Calculated properties

With r2SCAN, we obtain for the (100) facet of Pt-Ni compound PtNi3 (I4/mmm) (3.6-Å-thick slab) a magnetic moment of 0.74 μB per atom. With PBEsol, we obtain for the Zr-Ti-Co-Ni compound ZrTiCo2Ni12 (I4/mmm) a magnetic moment of 0.44 μB per atom. Calculations on iron niobium oxide (FeNb2O6) (C2/m) with HISS yield a magnetic moment of 0.44 μB per atom. With HSE06, we obtain for the (100) facet of potassium manganese iodide (K2MnI5) (I4mm) (4.2-Å-thick slab) a magnetic moment of 0.50 μB per atom. With r2SCAN+SOC, we obtain for potassium samarium fluoride (KSmF4) (Pnma) a magnetic moment of 0.83 μB per atom. Calculations on the (110) facet of Pt-Ni compound Pt4Ni (I4/m) (12.9-Å-thick slab) with LDA yield a magnetic moment of 0.24 μB per atom. Calculations on the (001) facet of manganese nickel phosphide (MnNiP) (P4/nmm) (11.6-Å-thick slab) with LDA yield a magnetic moment of 1.22 μB per atom. Calculations on the NiSeO3 (100) surface (Pnma) (11.7-Å-thick slab) with r2SCAN (remark: not the ground state) yield a magnetic moment of 0.40 μB per atom. With TM, we obtain for the Al-Ir-Co compound AlIrCo4 (F-43m) a magnetic moment of 1.17 μB per atom. With HSE06, we obtain for the V3PO7 (11-20) surface (R3m) (12.0-Å-thick slab) a magnetic moment of 0.55 μB per atom. Calculations on the (111) facet of potassium vanadium bromide (K2VBr6) (Fm-3m) (17.6-Å-thick slab) with LDA yield a magnetic moment of 0.11 μB per atom. Calculations on the (11-20) surface of PdCo2NiGe2 (P3m1) (4.0 Å film) with HISS yield a magnetic moment of 0.67 μB per atom. With r2SCAN, we obtain for the (110) facet of Rh-Co-Al compound RhCo2Al3 (P4/mmm) (6.1-Å-thick slab) (remark: doubtful) a magnetic moment of 0.21 μB per atom. With HISS, we obtain for a (001)-oriented film of Co-Pt compound Co2Pt (~11 Å thick) (remark: doubtful: the run may have ended in a false, metastable or unconverged electronic or spin state) a magnetic moment of 1.46 μB per atom. Calculations on the (100) facet of Fe-Pt compound Fe8Pt (I4/mmm) (4.3-Å-thick slab) with PBEsol yield a magnetic moment of 2.56 μB per atom. With optB88-vdW, we obtain for Mn2AlB2 MAB phase a magnetic moment of 0.12 μB per atom.